gaseous Zn(OSiH3), name: (siloxo)zinc by ωB97M-V//ωB97X-D3(BJ) => energy change of the anion on relaxation from the neutral geometry -0.24 eV
gaseous WF2Cl, name: chlorodifluorotungsten by ωB97M-V//ωB97X-D3(BJ) => energy change of the anion on relaxation from the neutral geometry -0.04 eV
gaseous RhCl, name: rhodium monochloride by ωB97M-V//ωB97X-D3(BJ) (remark: spin-contaminated) => energy change of the anion on relaxation from the neutral geometry -0.01 eV
gaseous CBr3I, name: tribromoiodomethane by ωB97M-V//ωB97X-D3(BJ) => energy change of the anion on relaxation from the neutral geometry -0.85 eV
gaseous MoO(Me-amd), name: (N,N'-dimethylacetamidinato)oxomolybdenum by ωB97M-V//ωB97X-D3(BJ) (remark: a ground state's spin is unsure; spin-contaminated) => energy change of the anion on relaxation from the neutral geometry -0.09 eV
gaseous CuMe2, name: dimethylcopper by ωB97M-V//ωB97X-D3(BJ) => energy change of the anion on relaxation from the neutral geometry -0.91 eV
gaseous NH, name: imidogen by ωB97M-V//ωB97X-D3(BJ) => energy change of the anion on relaxation from the neutral geometry 0.00 eV
gaseous RuMeF3, name: trifluoro(methyl)ruthenium by ωB97M-V//ωB97X-D3(BJ) (remark: a ground state's spin is unsure) => energy change of the anion on relaxation from the neutral geometry -0.90 eV
gaseous MoMe2, name: dimethylmolybdenum by ωB97M-V//ωB97X-D3(BJ) (remark: a ground state's spin is unsure; spin-contaminated) => energy change of the anion on relaxation from the neutral geometry -0.03 eV
gaseous RuH(CO), name: carbonylhydridoruthenium by ωB97M-V//ωB97X-D3(BJ) (remark: a ground state's spin is unsure; spin-contaminated) => energy change of the anion on relaxation from the neutral geometry -0.31 eV
gaseous Mo(CO)2(N2), name: dicarbonyl(dinitrogen)molybdenum by ωB97M-V//ωB97X-D3(BJ) => energy change of the anion on relaxation from the neutral geometry -0.03 eV
gaseous Ru(NH2)3, name: triamidoruthenium by ωB97M-V//ωB97X-D3(BJ) => energy change of the anion on relaxation from the neutral geometry -0.02 eV